{"formula": "MFM capacitor at V = 0 (film: Pca21 ZrO₂ (001), both electrodes: Ru (0001))", "case": "8 cation planes thick, hcp Ru strained to fit the film, abrupt single-domain model, polarization counted from cubic fluorite, polarized from bottom to top, with one O moved from the film's outermost layer into the electrode at the top interface, one per 80 Å², neutral cell", "xc": "r²SCAN+rVV10", "remark": "not checked against measurements; the electrode is strained by up to 5.5%", "number of electrons that the defect gives the bottom electrode's own atoms (Bader)": 0.06, "number of electrons that the defect gives the top electrode's own atoms (Bader)": -0.26, "Bader charge of the moved O [e]": -0.94, "depth of the moved O past the electrode's first metal plane [Å]": 0.66}